PBE+D3(BJ) gives a sheet of In2SeS (R3m) (1 layer) a cleavage energy Ecl of 0.31 J/m2.